DFT results

formula  functional  remark  log10 of the forward rate constant in s⁻¹ at 200 °C  log10 of the forward rate constant in s⁻¹ at 300 °C  log10 of the forward rate constant in s⁻¹ at 400 °C  lg(k_rev/s⁻¹) at 300 °C, site-normalised, unit coverages  common logarithm of the reaction probability per molecule striking the surface from the gas at 300 °C
surface decomposition of CH3CH(CH3)NCHCHNC(CH2)CH3* to CH3C(CH2)NCHCHNC(CH3)CH3* + H* on the Al termination of NiAl(100)  harmonic transition-state theory on optB88-vdW//rev-vdW-DF2  the same calculation in rev-vdW-DF2 missed its lab check on barriers  8.2  9.0  9.6  5.1  0.0